Computed values

- CuHg2InS4 [Pmn21], holes: HSE06+SOC highest power factor over relaxation time (300 K) 9.4 ×10¹⁰ W/(m K² s), highest power factor over relaxation time (600 K) 26 ×10¹⁰ W/(m K² s), highest power factor over relaxation time (900 K) 40 ×10¹⁰ W/(m K² s)
- Tl3BSe3 [P21/m], electrons: r2SCAN+SOC (remark: The undoped crystal's own electrons and holes change the coefficient by 10 μV/K or more up to 10¹⁸ per cm³ at 900 K, and the second set's often at heavier doping and lower temperature too. Those values hang on the gap, and on giving electrons and holes the same relaxation time. r2SCAN usually makes a gap too narrow. HSE06 gives these bands a gap of 1.10 eV) highest power factor over relaxation time (300 K) 10 ×10¹⁰ W/(m K² s), highest power factor over relaxation time (600 K) 24 ×10¹⁰ W/(m K² s), highest power factor over relaxation time (900 K) 38 ×10¹⁰ W/(m K² s)
- InSb, n-type carriers: HSE06+SOC highest power factor over relaxation time (300 K) 0.39 ×10¹⁰ W/(m K² s), highest power factor over relaxation time (600 K) 2.2 ×10¹⁰ W/(m K² s), highest power factor over relaxation time (900 K) 9.3 ×10¹⁰ W/(m K² s)
- beta-BiF3, hole carriers: HSE06+SOC highest power factor over relaxation time (300 K) 15 ×10¹⁰ W/(m K² s), highest power factor over relaxation time (600 K) 34 ×10¹⁰ W/(m K² s), highest power factor over relaxation time (900 K) 48 ×10¹⁰ W/(m K² s)
- Hg3CdS4 [I-42m], holes: r2SCAN+SOC (remark: The undoped crystal's own electrons and holes change the coefficient by 10 μV/K or more up to 10¹⁸ per cm³ at 300 K, up to 10¹⁹ at 600 K and up to 10²⁰ at 900 K, and the second set's often at heavier doping and lower temperature too. Those values, of which some even have their sign reversed, hang on the gap, and on giving electrons and holes the same relaxation time. r2SCAN usually makes a gap too narrow. HSE06 gives these bands a gap of 0.82 eV) highest power factor over relaxation time (300 K) 13 ×10¹⁰ W/(m K² s), highest power factor over relaxation time (600 K) 38 ×10¹⁰ W/(m K² s), highest power factor over relaxation time (900 K) 66 ×10¹⁰ W/(m K² s)
- CuAu-type InCuTe2, hole carriers: r2SCAN+SOC (remark: The undoped crystal's own electrons and holes change the coefficient by 10 μV/K or more up to 10¹⁸ per cm³ at 300 K, up to 10¹⁹ at 600 K and up to 10²⁰ at 900 K, and the second set's often at heavier doping and lower temperature too. Those values, of which some even have their sign reversed, hang on the gap, and on giving electrons and holes the same relaxation time. r2SCAN usually makes a gap too narrow. HSE06 gives these bands a gap of 0.63 eV) highest power factor over relaxation time (with a coefficient of at least 100 microvolt per K, 600 K) 16 ×10¹⁰ W/(m K² s)
- PbGe(PO4)2 [C2/c], holes: HSE06+SOC highest power factor over relaxation time (300 K) 9.7 ×10¹⁰ W/(m K² s), highest power factor over relaxation time (600 K) 15 ×10¹⁰ W/(m K² s), highest power factor over relaxation time (900 K) 18 ×10¹⁰ W/(m K² s)
- InAgGeS4 [I-4], hole carriers: r2SCAN+SOC highest power factor over relaxation time (300 K) 25 ×10¹⁰ W/(m K² s), highest power factor over relaxation time (600 K) 35 ×10¹⁰ W/(m K² s), highest power factor over relaxation time (900 K) 37 ×10¹⁰ W/(m K² s)